Simulation summary

Q: What does hybrid DFT (HSE06) give for La$_5$BiS$_4$ (I4/mmm, no. 139)?
A: The calculated E$_{gap}$ with SO coupling is 0.00 eV.

Q: What does r2SCAN+rVV10 give for HfTe$_5$ (Cm, no. 8)?
A: The valence-band hole effective mass at an angle of 2° to a is 0.16 m_e, the m$_h$* (∥ b) is 0.40 m_e and the hole mass 2° off the ab-plane normal is 4.1 m_e.

Q: What does DFT (r2SCAN) give for Ca$_2$Au$_2$Zn$_3$ (C2/m, no. 12)?
A: The CIELAB lightness L* is 86, the a* coordinate in CIELAB color space is 1, the CIE 1976 b* coordinate is 0.00 and the metric chroma C*$_{ab}$ is 1.

Task: estimate the r2SCAN+rVV10 result for CsRbTlBi (Imm2, no. 44).
Answer: EFG V$_{zz}$ (Cs) 7.71 ×10²¹ V/m², quadrupole asymmetry parameter for cesium 0.32, Cs NQCC (absolute value) 0.639 MHz, highest ν$_{NQR}$(Cs) 0.136 MHz, EFG V$_{zz}$ (Rb) -1.19 ×10²¹ V/m² and quadrupole asymmetry parameter for rubidium 0.20